Computed values

Q: What does DFT-r2SCAN give for PdAg₄F₇ (space group P1)?
A: The magnetic moment is 0.08 μB/atom.

Task: estimate the DFT-r2SCAN result for LaSr₈ (space group I4/mmm).
Answer: magnetic moment 0.07 μB/atom